formula & symmetry & system & method & remark & result & measured \\
\hline
Cu2O(100) with bridging OH at an areal density of 5.6/nm², standing in for copper's native oxide & - & reaction C4H12NOSi* + H2O → C4H13NOSi + OH* at a full inhibitor layer of bis(dimethylamino)dimethylsilane (bound by SiMe2(NMe2)2 + H* → SiC4H12N* + C2H7N; 1.4 per nm²), 1.43 nm² supercell & r2SCAN+rVV10 & the saddle may be that of another motion & transition-state Bader charge of the reacting H atom 0.60 e & - \\
MoF6 adsorbed on the (110) facet of tetragonal-phase MoSi2 terminated by molybdenum and silicon & - & - & RPBE//rev-vdW-DF2 & the same calculation in rev-vdW-DF2 missed its lab check & adsorption energy ΔE_ads (exothermic negative) -1.13 eV; ΔEf (vs. Mo(s), HF(g), H2(g)) -2.27 eV & - \\
amorphous Al2O3 between Mo(110) electrodes with 6.2 more O per nm² & - & interstitial H (1.1 Å outside the electrode's outer plane; nearest its centre are H at 0.0 Å, Mo at 1.9 Å and Mo at 2.0 Å) in a stack & PBEsol on r2SCAN geometries & atoms' shifts narrowly missed their lab check; one small model of the interface; the stack has a lower, rebuilt form & initial-state ΔBE(O 1s) due to the defect (single atom, lower ΔBE of 2 site types 2.9 Å from defect center) -0.07 eV; defect-induced O 1s BE shift without final-state effects (one atom 2.9 Å from the defect center, higher signed value of the 2 site types there) 0.00 eV; defect-induced initial-state Al 2p core-level shift for one atom 2.9 Å from the defect center 0.00 eV; defect-induced initial-state Mo 3d core-level shift for one atom 3.0 Å from the defect center -0.01 eV; defect-induced initial-state O 1s core-level shift for one atom 3.2 Å from the defect center 0.01 eV; defect-induced initial-state Mo 3d core-level shift for one atom 3.3 Å from the defect center 0.02 eV & - \\
the aqueous reaction H2O2 + [B(OH)3(OOH)]⁻ → H2O + [B(OH)2(OOH)2]⁻ & - & undissociated molecules at 1 mol/L in pure water, no explicit solvent & r2SCAN-D4/SMD//B3LYP-D4 & checked against only a few measurements & reaction Gibbs energy ΔrG at 25 °C -13.8 kJ mol⁻¹ & - \\
rhodium & No. 225 & B atoms dispersed at random in the lattice interstices, c = 5.8/100 per lattice site & LDA on PBEsol geometries & - & DOS at EF 1.3 states/(eV atom) & - \\
(Be, Zr)-codoped w-GaN with Be on 16.7% and Zr on 16.7% of cation sites & - & no applied stress, one SQS realization with cell contents Ga32Be8Zr8N48 & PBEsol & the same calculation in r2SCAN+rVV10 missed its lab check & εxx^∞ (x ⊥ c) 6.47; out-of-plane optical dielectric constant (parallel to c) 6.66 & - \\
single B_Al defect 4.0 Å beneath the Al-terminated Al3Ti(110) surface & - & - & BEEF-vdW on rescaled rev-vdW-DF2 geometries & the same calculation in rev-vdW-DF2 missed its lab check on pure metals & ΔE for host + BH3(g) → host with B in place of one Al + 3/2 H2(g) + Al(s) 0.60 eV & - \\
a-InGaZnO4 (low density, 5.53 g/cc) & - & In atom (bonded to 5 O at 2.07 to 2.23 Å), defect-free, melt-quenched sample 4 & HSE06 on r2SCAN geometries & such values missed their lab check, which had only other elements; a learned potential made the glass & ¹¹⁵In nuclear quadrupole coupling constant (C_Q) 133 MHz & - \\
Bi8 I3 Pt5 & No. 12 & r²SCAN geometry, b < c < a setting & r2SCAN + spin-orbit coupling & without dispersion, so weakly bound layers or chains may lie too far apart & resistivity scaling figure of merit ρλ (constant-λ approximation, from orientation-averaged σ) 57.6 ×10⁻¹⁶ Ω m² & - \\
one Cr adatom on free-standing graphene with a V2(H)4 divacancy, i.e. one H bonded to each of the 4 rim atoms & - & - & HSE06+rVV10 on r2SCAN+rVV10 geometries & not checked against measurements; assumes that the spin changes freely; a lower state that displaces an atom of the sheet isn't counted & penetration barrier through the sheet from the most stable site 0.45 eV & - \\
Si(100)-(2×1), with one OH and one H on each dimer, and every OH on the same side of the row & - & C atom (in C11H24N3Zr; bonded to 3 H and N; C-N 1.47 Å; one of 4 alike) of reacted ZrCp(NMe2)3 (turned into C11H24N3Zr (with H from the slab, on O)), coverage 0.85 per nm² & r2SCAN ΔSCF on r2SCAN+rVV10 geometries & its lab check passed, but had no case like this; other products may be lower & C 1s binding energy (referenced to the vacuum level of the adsorbate-free surface, calibrated to one measured line) 290.38 eV & - \\
bare (0001)-oriented cobalt surface & - & O atom (in C8H10O2Ru; bonded to C, and to Co of the surface; one of 2 alike) of the adsorbed product of the step Ru(dmbd)(CO)3 → Ru(dmbd)(CO)2* + CO* (dmbd = 2,3-dimethylbutadiene), θ = 1.19 nm⁻² & PBEsol ΔSCF on r2SCAN+rVV10 geometries & its lab check passed, but had no case like this; the product may have lower forms & binding energy of the O 1s photoemission line (zero at the Fermi level, calibrated using one measured line) 530.97 eV & - \\
amorphous InZnO_x (In/Zn = 1/3) & - & O atom (of a hydroxyl; neighbours Zn at 2.03 Å (which has 4 O), Zn at 2.04 Å (4 O), Zn at 2.09 Å (4 O); H at 1.003 Å; 1.0 Å from the defect) at interstitial H (charge +1; as a hydroxyl; nearest metals Zn at 2.3 Å, Zn at 2.4 Å, Zn at 2.4 Å, Zn at 2.6 Å and Zn at 2.6 Å) & r2SCAN & not checked against measurements; a learned potential made the glass; without the cell's charged background, about 0.2 eV higher per unit of positive charge; with the core hole its sign may differ & initial-state O 1s binding energy relative to the average for oxygen in the defect-free film 0.71 eV; defect-induced initial-state shift in the O 1s binding energy of the same atom 0.97 eV & - \\
TiN(100) (clean surface) & - & O atom (bonded to C, and to Ti of the surface) of intact adsorbed benzaldehyde, θ = 0.86 nm⁻² & r2SCAN on r2SCAN+rVV10 geometries & - & Bader effective charge of oxygen in the ground state -1.19 e; final-state Bader charge of O, including the core-hole charge -0.74 e; Bader electron gain ΔN of the adsorbate in response to core ionization (overestimates the transferred charge) 0.59 & - \\
Ni2Si & Pnma & (001) surface, outer planes as cut: Ni/Ni/Si/Ni at depths of 0.0/0.7/1.3/1.7 Å, axes: 5.0 × 3.7 × 7.0 Å & RPBE//rev-vdW-DF2 & not checked against measurements & E_vac − EF 4.50 eV & Ni2Si (Pnma): work function = 4.9 eV \\
regular In–O bond near the a-SiO2/a-InGaZnO4 interface (model 2) & - & 0.4 Å into the amorphous SiO2 from interface 1, total charge 0, reaction: among the atoms of In-O + HCl, a step that breaks In-O, In-O and In-O and forms In-O, In-O, In-Cl and Zn-O & r2SCAN+rVV10 & one path at one site in one model; a more direct path may be much lower; an end point may not be fully relaxed; may include a change elsewhere in the stack; not checked against measurements & Ea,fwd 0.57 eV; backward barrier 0.52 eV & - \\
aqueous [Cu(OH)3(H2O)]⁻ & - & square planar, doublet & B3LYP-D4/C-PCM with 12 explicit outer waters & - & d_avg(Cu–OH) 1.943 Å; d_avg(Cu–OH₂) 2.053 Å; number of H-bonds donated to outer-shell waters 3; number of H-bonds accepted by the solute from the outer waters 6 & - \\
bixbyite In2O3 & Ia-3 & Ge on In's site next to N on O's site, charge +3, spin 1/2, on the In site with 6 O at a mean 2.19 Å, about C1 symmetry, nucleus: Ge with 4 O at 1.84 to 1.93 Å and 1 N at 1.87 Å, part of the defect, 1.87 Å from the atom with the most spin & DD-PBE0 on HSE06 geometries & - & nuclear quadrupole coupling constant CQ of ⁷³Ge -16.8 MHz; Voronoi atomic spin population ρ -0.003 electrons & - \\
nitrided Si(001)/SiO2 stack & - & Si atom (bonded to 1 H at 1.49 Å and 3 Si at 2.33 to 2.36 Å; 0.6 Å into the Si from the interface) in a stack & HSE06 & one small model of the interface & ground-state IAO charge of Si 0.00 e & - \\
the reaction CH3CH2OH* → CH2CH2OH* + H* on W(110) & - & - & rev-vdW-DF2 & not checked against measurements & ΔEr (each adsorbed species calculated separately) -0.59 eV & - \\
gaseous Ru(dmbd)(CO)3 & - & dmbd: 2,3-dimethylbutadiene & PBE0-D3(BJ) & - & molecular dipole moment 3.04 D; orbital energy of the HOMO, ε_HOMO -6.58 eV; calculated HOMO–LUMO separation 5.87 eV; vibrational energy at 0 K 445.9 kJ mol⁻¹; standard entropy S° at 298 K 492 J/(mol K) & - \\
cation-codoped polar orthorhombic ZrO2 containing La (3.12% of cation sites) and Ta (3.12% of cation sites) & - & no applied stress, one SQS realization with cell contents Zr30LaTaO64 & HSE06 & not checked against measurements & B_VRH 199 GPa; VRH shear modulus 104 GPa & - \\
amorphous Ga-Zn oxide (Ga:Zn = 2:1) & - & Ga atom (neighbours O at 1.89, 1.91 and 1.93 Å; nearest metal Zn at 2.81 Å; 2.07 Å from the defect) with the most spin in its sphere at an O vacancy holding one H (charge 0; as H on metal; the missing O was bonded to 2 Ga and 1 Zn; nearest metals Ga at 1.7 Å, Ga at 2.1 Å, Zn at 2.2 Å, Ga at 3.1 Å and Ga at 3.3 Å) & r2SCAN & a learned potential made the glass; it may ionize in a larger cell; this form is never the stable one in HSE06 & spin-up minus spin-down s-electron count in the atomic PAW sphere 0.165 electrons; on-site p spin magnetisation within the PAW radius 0.093 electrons; d-orbital spin population in the atom's PAW sphere 0.005 electrons & - \\
reaction [CdCl2(H2O)4](aq) ⇌ [CdCl2(OH)(H2O)2]⁻(aq) + H2O + H⁺(aq) & - & - & DLPNO-CCSD(T)/CBS//B3LYP-D4 plus ωB97M-V/SMD solvation with no outer waters and a literature proton hydration energy & the same calculation in ωB97M-V/SMD missed its lab check; the method's mean absolute error on like measurements is 4.4 log units & pK_a at 25 °C 11.0 & - \\
Sr-site-substituted SrTiO3 in the perovskite structure (1 Mg per 8 f.u.) & - & stress-free, space group Amm2 & r2SCAN+rVV10 & not checked against measurements & effective coordination number of Mg 5; max. Mg displacement from ideal site 0.99 Å; avg. bond distance for Ti 1.937 Å; min. Ti bond length 1.833 Å; effective coordination number of Ti 5.5; max. Ti displacement from ideal site 0.21 Å & - \\
boron arsenide & No. 216 & sheared along [-1-12] on (111), cell otherwise free to relax & r2SCAN & - & minimum B–As distance at maximum stress among atoms that are neighbors in the unstrained crystal 1.99 Å; maximum B–As bond length at peak stress (bonds as defined in the unstrained crystal) 2.22 Å & - \\
the reaction CCCCC* → CCCC* + C* on Si-terminated C54-TiSi2(111) & - & - & RPBE//rev-vdW-DF2 & not checked against measurements; the surface itself rearranges & ΔEr (each adsorbed species calculated separately) 0.49 eV & - \\
Cu (111), bare & - & reaction [CH3S]* + Ru(EtCp)2 → EtCp* + [CH3S]Ru(EtCp)* (Ru(EtCp)2 = bis(ethylcyclopentadienyl)ruthenium) at a full inhibitor layer of methanethiol (bound by MeSH → CH3S* + ½ H2; 6.1 per nm²), lateral cell area 1.48 nm², under 10 Pa of gas & transition-state theory on rev-vdW-DF2//r2SCAN+rVV10 & not checked against measurements; a lower path may exist; a product has no bond to the surface, and might desorb; from a constrained structure, not a true saddle; the product can fall back, so it assumes a further step that takes 1 s; the separated products may be too high; with estimated vibrations & log10(net TOF / s⁻¹) at 150 °C, without competing reactions -24.9; log10(net TOF / s⁻¹) at 250 °C, without competing reactions -22.6; log10(net TOF / s⁻¹) at 350 °C, without competing reactions -21.0 & - \\
Cl on S's site with added H near the interface of amorphous HfO2 on monolayer MoS2 & - & d = 1.3 Å from interface 1 into ML MoS2 & r2SCAN+rVV10 & one site in one model; not checked against measurements & energy required to remove the H atom to a free neutral atom at fixed defect charge +1 3.00 eV; binding energy (positive if bound) relative to a free H atom (Fermi level at the VBM of monolayer MoS2) 4.35 eV; binding energy (positive if bound) relative to a free H atom (Fermi level at mid-gap of monolayer MoS2) 3.49 eV & - \\
gas-phase dissociative ionization e⁻ + SeH(SMe) → SeH + SMe⁺ + 2 e⁻ & - & - & PBE0-D3(BJ)//ωB97X-D3(BJ) & not checked against measurements & 0 K thermochemical limit for the reaction 11.48 eV & - \\
a shorted capacitor of tetragonal (P4mm) BaTiO3 (001) between Pt(001) electrodes & - & 17 cation planes thick, ending in TiO2, fcc Pt strained to fit the film, abrupt single-domain model & PBEsol on r2SCAN+rVV10 geometries & the same calculation in HSE06 missed its lab check; carriers spilled into the film in r2SCAN+rVV10, so barriers and fields reflect a pinned band edge, not the interface & φBn at the interface where P points from the electrode into the film 0.23 eV; electron Schottky barrier height with polarization pointing toward the interface -0.30 eV; hole Schottky barrier height with polarization pointing away from the interface 1.58 eV; hole barrier Φh at the interface with positive bound polarization charge 2.10 eV & - \\
amorphous Al2O3 with 7.2 OH per nm² & - & bis(ethylcyclopentadienyl)ruthenium adsorbed, 1.11 nm² cell, gas at 10 Pa & transition-state theory on HSE06-D3(BJ)//r2SCAN+rVV10 & not checked against measurements; includes a surface proton's move; one patch of a glass that a learned potential made; the slab has a lower form & log10 θeq of the intact molecule at 250 °C, neglecting reactions -2.5 & - \\